HSE12 run on BaI4 (P-1), (100) surface, 11.5 Å film finished: ionization potential (IP) = 6.72 eV
PBEsol run on Au4Ag3Al (P4/mmm), neutral vacant gold site (12-fold site), 32-atom supercell finished: average DOS within approximately ±0.4 eV of the Fermi level = 0.282 states/eV per atom
SG4 run on Y8FeSb3TeSe3 (C2/m) (remark: doubtful: it includes the strain energy of another functional's geometry) finished: mixing enthalpy with respect to R-3m Y8FeSb3Te4 and R-3m Y8FeSb3Se4 = 22.83 meV atom⁻¹
HSE06 run on Cr4AgZnSe8 (I-4m2), Br substituting for Se (next to 1 Ag and 3 Cr), 1 in 16 finished: average DOS within approximately ±0.4 eV of the Fermi level = 0.175 states/eV per atom, spin polarization around the Fermi energy = 47.36 %, net spin magnetisation per cell = 23.08 μB, maximum site-projected spin moment = 3.151 μB
r²SCAN run on ordered Mg0.25Cd0.75S0.75Se0.25 (P1), bismuth substituting for cadmium (next to 3 S and 1 Se), substituted fraction x = 1/12 finished: net spin magnetisation per cell = 1 μB, maximum site-projected spin moment = 0.306 μB
optB88-vdW run on HfTiTe4 (P2/m), sheet, 2 layers finished: calculated E_g = 0.00 eV
PBEsol run on TiNbC (R3m) finished: average DOS within approximately ±0.4 eV of the Fermi level = 0.724 states/eV per atom
HSE06 run on YPd3Au4 (I4/mmm), (100) surface plane, d_slab = 6.1 Å finished: work function φ = 4.60 eV
r²SCAN run on Nb2V4MoMn (Cmmm) finished: average DOS within approximately ±0.4 eV of the Fermi level = 0.997 states/eV per atom, mixing enthalpy with respect to Cmmm Nb6MoMn and Cmmm V6MoMn = 41.84 meV atom⁻¹
BEEF-vdW run on PbBi2S4 (R-3m), sheet, 2 layers finished: energy of cleavage = 0.19 J/m2
PET-OMat-S (machine-learned potential) run on Ru3Co5Si8 (R3), gallium substituting for cobalt (next to 7 Si), substituted fraction x = 1/10 finished: substitution energy = 2.07 eV
PBEsol run on ZrPd2In, (110)-cut slab, thickness ≈ 9 Å, Cd substituted for the outermost In finished: average DOS within approximately ±0.2 eV of the Fermi level = 0.591 states/eV per atom